{"compound": "Co9Fe", "space_group": "P-6m2", "method": "PBEsol+DMFT", "largest lasting moment of a d shell in the paramagnet [μB]": 1.628, "largest instantaneous moment of a d shell [μB]": 2.333}
{"compound": "MnTiS4", "space_group": "P2/m", "system": "sheet, layer count 2", "method": "PBEsol+DMFT", "largest lasting moment of a d shell in the paramagnet [μB]": 2.934, "largest instantaneous moment of a d shell [μB]": 3.202}
{"compound": "Ti5Sb3", "space_group": "P63/mcm", "method": "PBEsol+DMFT", "largest lasting moment of a d shell in the paramagnet [μB]": 0.376, "largest instantaneous moment of a d shell [μB]": 1.716}
{"compound": "Cr3Cu2SbSe8", "space_group": "R-3m", "system": "neutral interstitial oxygen atom (O_i), supercell of 28 atoms", "method": "PBEsol+DMFT", "largest lasting moment of a d shell in the paramagnet [μB]": 3.190, "largest instantaneous moment of a d shell [μB]": 3.423}
{"compound": "CuCaO2", "space_group": "Cmmm", "method": "PBEsol+DMFT", "largest lasting moment of a d shell in the paramagnet [μB]": 0.222, "largest instantaneous moment of a d shell [μB]": 0.789, "mass enhancement of the quasiparticles": 2.002}
{"compound": "rhombohedral lanthanum cobalt manganite", "system": "(11-20)-oriented surface, 10.9 Å slab", "method": "PBEsol+DMFT", "largest lasting moment of a d shell in the paramagnet [μB]": 2.968, "largest instantaneous moment of a d shell [μB]": 3.163}
{"compound": "CoHf2N2", "space_group": "I4/mmm", "method": "PBEsol+DMFT", "largest lasting moment of a d shell in the paramagnet [μB]": 0.412, "largest instantaneous moment of a d shell [μB]": 1.409, "mass enhancement of the quasiparticles": 1.793}
{"compound": "InAlCoZr3Hf3", "space_group": "P-6", "method": "PBEsol+DMFT", "largest lasting moment of a d shell in the paramagnet [μB]": 0.091, "largest instantaneous moment of a d shell [μB]": 1.446, "mass enhancement of the quasiparticles": 1.024}
{"compound": "α′-Ag3In", "space_group": "Pm-3m", "system": "Nb substituting for Ag, 1 in 24", "method": "PBEsol+DMFT", "largest lasting moment of a d shell in the paramagnet [μB]": 0.297, "largest instantaneous moment of a d shell [μB]": 1.879}
{"compound": "Ag2Cr2SbS6", "space_group": "C2/m", "method": "PBEsol+DMFT", "largest lasting moment of a d shell in the paramagnet [μB]": 2.923, "largest instantaneous moment of a d shell [μB]": 3.177}
{"compound": "Co6TiSi6", "space_group": "P6/mmm", "method": "PBEsol+DMFT", "largest lasting moment of a d shell in the paramagnet [μB]": 0.423, "largest instantaneous moment of a d shell [μB]": 1.643, "mass enhancement of the quasiparticles": 1.374}
{"compound": "NbFeNi2", "space_group": "I4/mmm", "system": "(100) surface, 5.4 Å film", "method": "PBEsol+DMFT", "largest lasting moment of a d shell in the paramagnet [μB]": 2.497, "largest instantaneous moment of a d shell [μB]": 2.715}